Calculated properties

free-standing 2H-MoTe2 monolayer with an Te interstitial inside the layer by rev-vdW-DF2 (remark: such values missed their lab check) -> (2+/+) double donor level above the valence band -0.27 eV, (2+/+) double donor level below the conduction band 1.37 eV, absolute (+2/+1) transition level (vacuum level = 0) -5.35 eV
Y-doped wurtzite Ga0.75Sc0.25N with Y on 12.5% of cation sites, no applied stress, one quasirandom Ga30Sc12Y6N48 supercell, lowest-energy route found for polarity inversion of 48 f.u., path unconstrained by r2SCAN+rVV10 -> volume per cation at the transition state 25.78 Å^3, c/a (TS) 1.541, calculated energy gap (at the transition state) 2.41 eV
AlH2Cl/Mo(110) by optB88-vdW//rev-vdW-DF2 (remark: the same calculation in rev-vdW-DF2 missed its lab check on binding energies; some starts fell apart, so it may be short-lived) -> free energy of adsorption with harmonic vibrational contributions at 200 °C and 10 Pa -1.76 eV, free energy of adsorption with harmonic vibrational contributions at 300 °C and 10 Pa -1.51 eV, free energy of adsorption with harmonic vibrational contributions at 400 °C and 10 Pa -1.27 eV
N on O's site in amorphous In-Zn oxide (In:Zn = 1:1), at an O site originally bonded to Zn at 1.96 Å, In at 2.02 Å, In at 2.14 Å by HSE06 hybrid DFT (remark: a learned potential made the glass; not checked against measurements, and a related check on crystals missed; a single hole may be bound too weakly; one site in one model) -> (+/0) donor level below the conduction band 0.48 eV, (0/-) acceptor level below the conduction band 0.13 eV, (+/0) donor level above the valence band 1.61 eV, (0/-) acceptor level above the valence band 1.96 eV
short-circuited SrNbO3/PbZr0.5Ti0.5O3/SrNbO3 (001) capacitor with a tetragonal P4mm film and NbO2-terminated electrodes, 17 cation planes thick, ending in PbO, ordered alloy, cubic perovskite SrNbO3 strained to fit the film, abrupt single-domain model by LDA on r2SCAN+rVV10 geometries (remark: not checked against measurements; sensitive to spin; carriers spilled into the film in r2SCAN+rVV10, so barriers and fields reflect a pinned band edge, not the interface) -> out-of-plane electric field E_film (negative if opposed to the polarization P) -1.4 MV/cm
alpha-AlF3 (space group R-3c), B on F's site by r2SCAN meta-GGA (remark: this charge state isn't settled) -> minimum B–F interatomic distance in charge state +4 1.40 Å, off-center displacement of B (charge state +4) 2.10 Å, minimum B–F interatomic distance in charge state +2 1.36 Å, off-center displacement of B (charge state +2) 1.43 Å, minimum B–F interatomic distance in charge state +1 1.40 Å, off-center displacement of B (charge state +1) 0.88 Å
interstitial H near the interface of amorphous SiO2 on amorphous InGaZnO4 (model 2), 0.1 Å into the amorphous InGaZnO4 from interface 1, bonded to 1 O at charge +1, bonded to 1 In + 1 Zn at charge -1 by HSE06 hybrid DFT (remark: one site in one model) -> net spin moment of the cell at charge +1 0.00 μB, nearest-neighbor distance of the H atom, to O, charge state +1 0.970 Å, IAO charge of the H atom, charge state +1 0.39 e
unsupported 6-cation-layer (001) slab cleaved from ferroelectric o-Hf0.5Zr0.5O2 (Pca21), polar axis c, Hf and Zr in alternate planes, 1×2 cell, with 2 × (OH⁻ added on the positive face and H⁺ added on the negative face), doped with 2 Gd for Hf and 1 O vacancy per 53 Å² cell, dopants in the middle layers by one-shot HSE06 on r2SCAN+rVV10 orbitals and geometries (remark: not checked against measurements; the doped film is only metastable) -> E_sol vs. Gd2O3 (bixbyite, consumed) and HfO2 (monoclinic, released) 0.032 eV per Gd